GGA-PBE run on HfO2 [P42/nmc] finished: formation energy from the elements = -3.57 eV/atom; vs experiment: HfO2 (phase not stated): formation enthalpy = -1145 kJ/mol, or -3.956 eV/atom (298 K)